Simulation summary

Crystal & Symmetry & System & Functional & Result \\
\hline
Al2CS & I-42d & (110) surface, 5.3 Å film & WC & calculated band gap 0.97 eV \\
Ag3AsSe4 & P-43m, cubic & - & PBEsol & density of states within about 0.4 eV of the Fermi level 0.484 states/eV per atom \\